First-principles data

* AgCu$_3$, (110)-oriented film, film thickness ~8 Å, {100}-oriented with respect to the parent cubic axes, Pt in place of the outermost Ag: SOGGA calculated electronic band gap 0.00 eV
* orthorhombic ordered Mg$_{0.2}$Hg$_{0.8}$S$_{0.2}$Te$_{0.8}$ (space group Imm2), (100) surface plane, slab thickness = 9.1 Å: GGA-PBEsol calculated electronic band gap 0.49 eV
* Ga3Bi (space group P63/mmc), (0001) surface, 6.9 Å film: LDA calculated electronic band gap 0.00 eV
* tetragonal manganese aluminum (MnAl) (space group P4/mmm), (101) surface plane, slab thickness = 6.4 Å: HISS calculated electronic band gap 0.00 eV